Simulation summary

Q: What does r2SCAN+rVV10 give for a surface Al atom (bonded to 5 O, and to F of the adsorbate; 3.5 Å below the adsorbate-free surface's top heavy atom) beside intact adsorbed ClF3 on a-Al2O3 (7.2 OH/nm²) (coverage 0.90 per nm²) (remark: one small patch, and a learned potential made the glass; the surface is metastable, as it has a lower form; at best metastable, as a reacted form is lower)?
A: The shortest Al–O bond is 1.77 Å, the maximum bond distance r_max(Al–O) is 1.95 Å and the surface–adsorbate Al–F bond length is 2.12 Å.